First-principles data

titanium monosilicide in No. 62, Ti_Si–V_Si defect complex; RPBE (remark: not checked against measurements; uses lower magnetic states in which it wasn't relaxed); Eb (Si vacancy and Ti on Si's site, positive = bound) 0.78 eV
reaction Rh(EtCp)(cod)(g) + 15 (CH3)2NNH2(g) → Rh(s) + 15 CH3NCH2(g) + 15 HCN(g) + 51/2 H2(g), cod: 1,5-cyclooctadiene; CCSD(T) with measured sublimation enthalpies; ΔH_298K for the reaction 18.56 eV